Task: estimate the r²SCAN+D3(BJ)-ATM+SOC result for Ga1 Nb2 Ti1 [P4_2/mmc, tetragonal] (on the lattice of TiNb2Sn).
Answer: DOS within ~0.2 eV of EF 1.363 states/eV per atom